Simulation summary

PET-OMat-S (machine-learned potential) run on Ti6NiAl intermetallic (Pm-3) finished: lowest ω_opt(Γ) (< 0 if imaginary) = 122.7 cm-1
PET-OMat-S (machine-learned potential) run on TiTa6Nb2 intermetallic (P-3m1) finished: lowest ω_opt(Γ) (< 0 if imaginary) = 53.92 cm-1
MACE-MPA-0 (machine-learned potential) run on sodium silver hafnium oxide (NaAg3HfO4) (P-43m) finished: lowest ω_opt(Γ) (< 0 if imaginary) = -54.15 cm-1
SevenNet-0 (machine-learned potential) run on Ni5Au2Sn (I4/mmm) finished: lowest ω_opt(Γ) (< 0 if imaginary) = 63.29 cm-1
PET-OMat-S (machine-learned potential) run on V2CoMg intermetallic (F-43m) finished: lowest ω_opt(Γ) (< 0 if imaginary) = 169.8 cm-1
PBEsol run on U2Ru2Ga intermetallic (P4/mbm) finished: lowest ω_opt(Γ) (< 0 if imaginary) = 59.04 cm-1
SevenNet-0 (machine-learned potential) run on RuNi2AgCu4 intermetallic (R-3m) finished: lowest ω_opt(Γ) (< 0 if imaginary) = 61.01 cm-1
SevenNet-l3i5 (machine-learned potential) run on CoNi3 intermetallic (I4/mmm) finished: lowest ω_opt(Γ) (< 0 if imaginary) = 158.3 cm-1
r2SCAN run on LiHfRhSn intermetallic (F-43m) finished: lowest ω_opt(Γ) (< 0 if imaginary) = 153.3 cm-1
PET-MAD-S 1.6 (machine-learned potential) run on Ga6PAs2Sb3 (P1) finished: lowest ω_opt(Γ) (< 0 if imaginary) = 48.26 cm-1
PBEsol run on copper indium bismuth selenide (CuIn2BiSe2) (I-4m2) finished: lowest ω_opt(Γ) (< 0 if imaginary) = 17.84 cm-1
PBEsol run on TiV2Cr (Immm) finished: lowest ω_opt(Γ) (< 0 if imaginary) = 183.7 cm-1